{"compound": "WTi₂C₂", "space_group": "No. 8", "method": "optB88-vdW", "average volume per atom [Å3/atom]": 11.7}
{"compound": "CS₁₄", "space_group": "No. 166", "system": "at 3 gigapascals", "method": "SevenNet-0+D3(BJ) (machine-learned potential)", "lowest zone-center optical phonon frequency (negative if imaginary) [1/cm]": 40.96}